First-principles data

r²SCAN ΔSCF on r²SCAN+rVV10 geometries gives a surface Ta atom (bonded to 10 Ta, and to In of the adsorbate; level with the adsorbate-free surface's top heavy atom; one of 3 alike) beside reacted InMe3 (split into CH3In (on Ta) and 2 × CH3 (on Ta)) on bare Ta(110) slab (surface coverage 0.81 nm⁻²) (remark: its lab check passed, but had no case like this; other products may be lower) a core-level Ta 4f7/2 binding energy (from the Fermi level, calibrated to one measured line) of 21.86 eV, a core-level Ta 4f7/2 binding-energy shift (relative to the substrate's own line) of 0.29 eV, an initial-state part of the Ta 4f7/2 shift (relative to the substrate's own line) of 0.38 eV and a final-state (screening) part of the Ta 4f7/2 shift (relative to the substrate's own line) of -0.09 eV.